DFT results

double perovskite Sr₂ZnUO₆ by r²SCAN → max. phonon frequency 734 1/cm, average phonon frequency 274 1/cm, Debye temp. (from avg. phonon frequency) 525 K, largest phonon DOS gap 45 1/cm, vibrational energy at 0 K 50.9 meV atom⁻¹, specific heat at constant volume at 298 K 0.366 kJ/(kg K)
AgMn₃O₈ in C2/m, monoclinic, at 300 K by r²SCAN+U → 50% quantile of the κL-weighted phonon frequency distribution for a 100 nm grain size 74 1/cm, 90% quantile of the κL-weighted phonon frequency distribution for a 100 nm grain size 231 1/cm